NbZn in P21/m was studied in r2SCAN (remark: doubtful), where its mean Fermi speed equals 3.267 10⁵ m/s.
Within HSE06, AgCu in P4/nmm, #129 (cell parameters taken from RhCu) (remark: doubtful) is found to have a mean Fermi speed of 14.67 10⁵ m/s.
Within vdW-DF, ordered ScTe0.5S0.5 in R3m, #160 (biaxially strained by +1% in the (11-20) plane) is found to have a mean Fermi speed of 2.409 10⁵ m/s, a total energy per atom referenced to zero strain of 2.079 meV per atom and an average in-plane normal stress (+ tensile, − compressive) of 1.455 GPa.
Ni2AgZn in Fm-3m, #225 (external pressure of 16 GPa) was studied in r2SCAN (remark: doubtful), where its mean Fermi speed equals 6.467 10⁵ m/s.
B2 MnPd (biaxially strained by -2% in the (110) plane) was studied in PBEsol (remark: not the ground state; doubtful), where its mean Fermi speed equals 4.883 10⁵ m/s and its total energy per atom referenced to zero strain equals 9.273 meV per atom.
Within HSE06, MgLaAuGa in F-43m is found to have a mean Fermi speed of 7.678 10⁵ m/s, a shear modulus (VRH average) of 18.81 GPa, a polycrystalline Young's modulus (Hill) of 51.53 GPa, a single-crystal elastic constant C11 of 90.83 GPa, a single-crystal elastic constant C12 of 53.58 GPa and a single-crystal elastic constant C44 of 18.93 GPa.
Within r2SCAN, Ti2PdAg in P4/mmm, #123 is found to have a mean Fermi speed of 3.200 10⁵ m/s.
Within vdW-DF-cx, LaHf2Ni in P4/mmm (remark: doubtful) is found to have a mean Fermi speed of 2.716 10⁵ m/s.
MoGeO2 in C2/m, #12 was studied in HSE06, where its mean Fermi speed equals 7.343 10⁵ m/s, its shear modulus (VRH average) equals 89.96 GPa, its polycrystalline Young's modulus (Hill) equals 227.1 GPa, its νH equals 0.262, its isotropic aggregate VP equals 6.237 km s⁻¹ and its vt (polycrystal) equals 3.540 km s⁻¹.
Within HISS, Sr2CaAu in P4mm, #99 (remark: doubtful) is found to have a mean Fermi speed of 3.424 10⁵ m/s.
W2IrRh in Cmmm, #65 was studied in HISS (remark: doubtful), where its mean Fermi speed equals 8.083 10⁵ m/s.
Within HSE03, TiTaMoAl in F-43m, #216 (remark: doubtful) is found to have a mean Fermi speed of 2.672 10⁵ m/s.
MgAu2Sn in P4/mmm, #123 was studied in PBEsol (remark: doubtful), where its mean Fermi speed equals 11.54 10⁵ m/s.
Within HSE06, CuAgZnIn in F-43m, #216 (remark: doubtful) is found to have a mean Fermi speed of 17.26 10⁵ m/s.
Within HISS, HfZrLiAg in P4mm, #99 (remark: doubtful) is found to have a mean Fermi speed of 5.002 10⁵ m/s.
Within LDA, InGe in Fd-3m, #227 (remark: doubtful) is found to have a mean Fermi speed of 10.59 10⁵ m/s.